Computed values

We ran ωB97M-V/C-PCM//B3LYP-D4 on the aqueous cleavage of the Si-H bond of Si(GeH3)2(SiH3)-H (a cluster model of SiGe) by HF (3 further explicit waters, etchant at 1 mol/L, associative path) (remark: this method missed its lab check) and found that its free energy of the pre-reaction complex with respect to the isolated reactants at 25 °C is 43.1 kJ/mol, its Gibbs energy of the addition intermediate at 25 °C measured from the isolated reactants is 100.6 kJ/mol, its Gibbs energy change from the separated reactants to transition state 2 (Si–H bond scission accompanied by hydrogen transfer) at 25 °C is 101.6 kJ/mol and its G_rel of the product complex (25 °C, reference: infinitely separated reactants) is -24.0 kJ/mol.
We ran ωB97M-V/SMD//B3LYP-D4 on aqueous Ge-O scission with H₃PO₄ as the etching species (Ge(OH)F₂-OGe(OH)₃ cluster for GeO₂) (3 further explicit waters, etchant at 1 mol/L, associative path) (remark: this method missed its lab check) and found that its free energy of the pre-reaction complex with respect to the isolated reactants at 25 °C is 7.7 kJ/mol, its relative Gibbs energy of TS1 (Ge-O formation, 25 °C, separated reactants taken as zero) is 13.3 kJ/mol, its Gibbs free energy of the first intermediate (adduct) relative to the separated reactants at 25 °C is -13.0 kJ/mol, its Gibbs free energy of TS2 (Ge–O bond formation) relative to the separated reactants at 25 °C is 3.3 kJ/mol, its Gibbs free energy of the second intermediate (adduct) relative to the separated reactants at 25 °C is -11.6 kJ/mol and its ΔG(TS3, H transfer) vs. separated reactants at 25 °C is 3.3 kJ/mol.
When the aqueous cleavage of the Si-N bond of Si(NH2)3-NHSi(NH2)3 (a cluster model of silicon nitride) by acid hydrolysis with H3O⁺ (3 further explicit waters, etchant at 1 mol/L, associative path) is calculated with LC-ωPBE-D3(BJ)/SMD//B3LYP-D4 (remark: this method missed its lab check), the free energy of the pre-reaction complex with respect to the isolated reactants at 25 °C is -47.3 kJ/mol, the relative Gibbs energy of TS1 (Si-O formation, 25 °C, separated reactants taken as zero) is -13.9 kJ/mol, the Gibbs free energy of the first intermediate (adduct) relative to the separated reactants at 25 °C is -37.8 kJ/mol, the Gibbs free energy of the second intermediate (adduct) relative to the separated reactants at 25 °C is -60.9 kJ/mol, the ΔG(TS3, H transfer) vs. separated reactants at 25 °C is -56.8 kJ/mol and the Gibbs energy of the third reaction intermediate (adduct) minus the summed Gibbs energies of the individual reactants at 25 °C is -93.7 kJ/mol.
We ran LC-ωPBE-D3(BJ)/SMD//B3LYP-D4 on Si–N bond scission by N(CH₃)₄⁺/OH⁻ in water for the SiF₃-NHSiH₃ cluster model of silicon nitride (3 further explicit waters, etchant at 1 mol/L, its parts already together, associative path) (remark: this method missed its lab check) and found that its free energy of the pre-reaction complex with respect to the isolated reactants at 25 °C is 6.6 kJ/mol, its activation free energy ΔG‡ from the isolated reactants to TS1 at 25 °C (H transfer with formation of the Si-O bond) is 21.3 kJ/mol, its Gibbs free energy of the first intermediate (adduct) relative to the separated reactants at 25 °C is -78.2 kJ/mol, its relative Gibbs energy of TS2 (hydrogen transfer, 25 °C, separated reactants as zero) is -18.5 kJ/mol, its Gibbs free energy of the second intermediate (adduct) relative to the separated reactants at 25 °C is -23.7 kJ/mol and its Gibbs energy of the third reaction intermediate (adduct) minus the summed Gibbs energies of the individual reactants at 25 °C is -36.4 kJ/mol.
We ran ωB97M-V/C-PCM//B3LYP-D4 on the Si–O bond-breaking reaction of the NH₂O⁻ anion with the silylated oxide or low-κ film model cluster Si(CH₃)₃-OSi(OH)₃ in water (3 further explicit waters, etchant at 1 mol/L, associative path) (remark: this method missed its lab check) and found that its free energy of the pre-reaction complex with respect to the isolated reactants at 25 °C is -29.7 kJ/mol, its relative Gibbs energy of TS1 (Si-O formation, 25 °C, separated reactants taken as zero) is 76.4 kJ/mol, its Gibbs energy of the addition intermediate at 25 °C measured from the isolated reactants is 46.1 kJ/mol, its G_rel(TS2) at 25 °C (Si–O bond rupture, isolated reactants = 0) is 55.1 kJ/mol and its G_rel of the product complex (25 °C, reference: infinitely separated reactants) is 15.2 kJ/mol.
We ran ωB97M-V/SMD//B3LYP-D4 on SiH(SiH₃)₂-H + HCl (Si-H cleavage in water, Si cluster model) (3 further explicit waters, etchant at 1 mol/L, its parts already together, direct path with no adduct) (remark: this method missed its lab check) and found that its free energy of the pre-reaction complex with respect to the isolated reactants at 25 °C is 29.6 kJ/mol, its free energy barrier measured from the isolated reactants at 25 °C for forming Si–Cl and breaking Si–H with 2 H transfers is 106.0 kJ/mol and its G_rel of the product complex (25 °C, reference: infinitely separated reactants) is -18.2 kJ/mol.
We ran r²SCAN-D4/SMD//B3LYP-D4 on hydrolytic cleavage of the silicon–oxygen bond of the SiO₂ model compound SiF₃-OSi(OH)₂F by H2O in an aqueous medium (3 further explicit waters, in pure water, associative path) (remark: this method missed its lab check) and found that its free energy of the pre-reaction complex with respect to the isolated reactants at 25 °C is 1.8 kJ/mol, its relative Gibbs energy of TS1 (Si-O formation, 25 °C, separated reactants taken as zero) is 10.6 kJ/mol, its Gibbs free energy of the first intermediate (adduct) relative to the separated reactants at 25 °C is -6.6 kJ/mol, its relative Gibbs energy of TS2 (hydrogen transfer, 25 °C, separated reactants as zero) is -6.2 kJ/mol, its Gibbs free energy of the second intermediate (adduct) relative to the separated reactants at 25 °C is -7.1 kJ/mol and its Gibbs energy of the third reaction intermediate (adduct) minus the summed Gibbs energies of the individual reactants at 25 °C is 12.8 kJ/mol.
We ran LC-ωPBE-D3(BJ)/SMD//B3LYP-D4 on the aqueous cleavage of the Ge-H bond of GeH(GeH3)2-H (a cluster model of germanium) by water (helped by F⁻) (3 further explicit waters, etchant at 1 mol/L, direct path with no adduct) (remark: this method missed its lab check) and found that its free energy of the pre-reaction complex with respect to the isolated reactants at 25 °C is 25.0 kJ/mol, its G(TS) − ΣG(isolated reactants) at 25 °C for Ge–O formation and Ge–H scission with H transfer is 162.5 kJ/mol and its G_rel of the product complex (25 °C, reference: infinitely separated reactants) is 33.5 kJ/mol.
We ran ωB97M-V/C-PCM//B3LYP-D4 on B–F hydrolysis of [B(OH)F₂-F]⁻ (aq, HF-assisted) (3 further explicit waters, etchant at 1 mol/L, dissociative path) (remark: this method missed its lab check) and found that its free energy of the pre-reaction complex with respect to the isolated reactants at 25 °C is 16.6 kJ/mol, its Gibbs energy of the first transition state relative to the separated reactants (B-F breaks and H transfer, 25 °C) is 76.6 kJ/mol, its ΔG(intermediate) vs. separated reactants (bond broken, site left vacant, 25 °C) is 73.5 kJ/mol and its G_rel of the product complex (25 °C, reference: infinitely separated reactants) is 32.1 kJ/mol.
When aqueous Si-O scission with HCl as the etching species (Si(OH)₃-OSi(OH)₃ cluster for SiO₂) (3 further explicit waters, etchant at 1 mol/L, its parts already together, associative path) is calculated with ωB97M-V/SMD//B3LYP-D4 (remark: this method missed its lab check), the free energy of the pre-reaction complex with respect to the isolated reactants at 25 °C is -1.3 kJ/mol, the relative Gibbs free energy of TS1 (Si-Cl bond forming and 2 H transfers, 25 °C, separated reactants set to zero) is 65.4 kJ/mol, the Gibbs energy of the addition intermediate at 25 °C measured from the isolated reactants is 65.1 kJ/mol, the G_rel(TS2) at 25 °C (Si–O bond rupture, isolated reactants = 0) is 78.3 kJ/mol and the G_rel of the product complex (25 °C, reference: infinitely separated reactants) is 50.5 kJ/mol.
When the aqueous cleavage of the Mo-O bond of MoO2(OH)-OMoO2OH (a cluster model of MoO3) by water (helped by NH3) (3 further explicit waters, etchant at 1 mol/L, hydrolysis) is calculated with LC-ωPBE-D3(BJ)/SMD//B3LYP-D4 (remark: this method missed its lab check; includes the metal's uptake of water; the metal may hold too few waters; forms with a further bridge, which can be much lower, were left out), the free energy of the pre-reaction complex with respect to the isolated reactants at 25 °C is -63.0 kJ/mol, the Gibbs energy of the transition state relative to the separated reactants (Mo-O breaks and H transfer, 25 °C) is -26.6 kJ/mol and the G_rel of the product complex (25 °C, reference: infinitely separated reactants) is -36.6 kJ/mol.
We ran ωB97M-V/SMD//B3LYP-D4 on aqueous Ge-O scission with H₃PO₄ as the etching species (GeF₃-OGe(OH)₃ cluster for GeO₂) (3 further explicit waters, etchant at 1 mol/L, associative path) (remark: this method missed its lab check) and found that its free energy of the pre-reaction complex with respect to the isolated reactants at 25 °C is 14.8 kJ/mol, its Gibbs free energy of the first intermediate (adduct) relative to the separated reactants at 25 °C is -31.7 kJ/mol, its Gibbs free energy of TS2 (Ge–O bond formation) relative to the separated reactants at 25 °C is -12.8 kJ/mol, its Gibbs free energy of the second intermediate (adduct) relative to the separated reactants at 25 °C is -59.0 kJ/mol, its G(TS3, 2 H transfers) − ΣG(isolated reactants) at 25 °C is -14.9 kJ/mol and its Gibbs energy of the third reaction intermediate (adduct) minus the summed Gibbs energies of the individual reactants at 25 °C is -42.9 kJ/mol.